{"compound": "titanium disilicide", "space_group": "Cmcm", "system": "one Br atom captured by the Ti monovacancy, Br coordination: 8 Si, incl. E_f(V_Ti) vs. elemental Ti, Br source: HBr, H2 released", "method": "r²SCAN", "remark": "not checked against measurements", "solution energy (without zero-point energy) [eV]": 7.73, "solution energy (with zero-point energy) [eV]": 7.73}
{"compound": "O2 as a molecular interstitial in an amorphous oxide with cation composition Ga:Zn = 5:1", "system": "at a void-edge site hosting molecular O2 (S = 1) at q = 0, neither O coordinated to a metal", "method": "r²SCAN", "remark": "a learned potential made the glass; not checked against measurements, and a related check on crystals missed; one site in one model", "effective correlation energy U [eV]": -0.04}
{"compound": "SrZrO3 (perovskite, 8 f.u. cell, 1 Al in place of Zr, 1 F in place of O)", "system": "stress-free P1 cell, most stable ordering found, pseudocubic frame with a ≤ b ≤ c, single-domain state at 0 K, strain held fixed", "method": "GGA-PBEsol", "remark": "the same calculation in r2SCAN+rVV10 missed its lab check; the cell is polar, so this may be a frozen ferroelectric's response", "lowest principal static permittivity": 28.6, "middle principal static permittivity": 31.5, "highest principal static permittivity": 45.6}
{"compound": "reactant complex of the gas-phase reaction Hf(MeCp)2(CH3)2 + HOSiH2OSiH2OH → Hf(OSiH2OSiH2OH)(MeCp)2(CH3) + CH4", "system": "singlet; path: direct proton transfer from the second OH; second reactant: a molecular model of a pair of neighbouring silanols; surface modeled: silica", "method": "ωB97M-V//ωB97X-D3(BJ)", "remark": "not checked against measurements", "enthalpy at 298 K relative to the separated reactants [kJ/mol]": -32.0}
{"compound": "homobilayer of antiparallel GaSe-type AlSe in the AbbA BaaB configuration", "system": "stacking sequence read from the bottom up, capital letters denote anions", "method": "rev-vdW-DF2", "remark": "not checked against measurements", "theoretical band gap [eV]": 1.63}
{"compound": "α-cristobalite SiO2(101) with a surface NH2 density of 4.9 nm⁻²", "system": "band of the symmetric N-H stretch of NH2 bonded to Si (2 modes per cell) at the reacting site after the step N-H* + HfCl4 → N-HfCl3* + HCl, 1.6 nm² surface cell", "method": "r2SCAN+rVV10", "remark": "such values missed their lab check in r2SCAN+rVV10; one of several forms of this termination; the product may have lower forms", "harmonic wavenumber of the band's lowest mode [cm-1]": 3475, "harmonic wavenumber of the band's highest mode [cm-1]": 3488}
{"compound": "hydroxylated wurtzite ZnO(0001), with 5.6 bridging OH per nm²", "system": "reaction O-ZnCl* + H2O → O-Zn(OH)* + HCl (co-reactant's ligand exchange; following O-H* + ZnCl2 → O-ZnCl* + HCl; the grafted Zn is bonded to one O and one OH of the surface), 1.08 nm² cell", "method": "HSE06-D3(BJ)//r2SCAN+rVV10", "remark": "not checked against measurements; the polar slab has an unscreened field; the reference surface relaxed to a lower form; the surface rearranged as it relaxed", "reaction energy (from the separated reactants to the separated products, at the best site found) [eV]": 1.03}
{"compound": "gaseous SiH2(NHtBu)2", "system": "name: bis(tert-butylamino)silane (BTBAS)", "method": "G0W0@ωB97X-D3(BJ)//ωB97X-D3(BJ)", "remark": "not checked against measurements", "binding energy of occupied level 19 (counted from the highest, with levels of like energy grouped) [eV]": 22.3, "binding energy of occupied level 20 (counted from the highest, with levels of like energy grouped) [eV]": 24.2, "binding energy of occupied level 21 (counted from the highest, with levels of like energy grouped) [eV]": 27.4}